DFT results

Within r²SCAN ΔSCF on r²SCAN+rVV10 geometries, a V atom (in C6H14O3V; bonded to 3 O, and to 2 O of the surface) of the adsorbed product of the step O-H* + VO(OiPr)3 → O-VO(OiPr)2* + iPrOH on hydroxylated ($\bar{1}$11) face of monoclinic-phase HfO$_2$ bearing 2.3 terminal and 2.3 bridging OH groups per square nanometer (surface concentration Γ = 0.76 nm⁻²) (remark: its lab check passed, but had no case like this; its calibration, in a metal, may not carry over; the product may have lower forms; less sure, as electrons probably drifted into a level that the hole pulls down; less sure for a transition metal in a compound) is found to have a V 2p3/2 core ionization energy (relative to the vacuum level of the surface with no adsorbate, calibrated using one experimental peak) of 522.01 eV.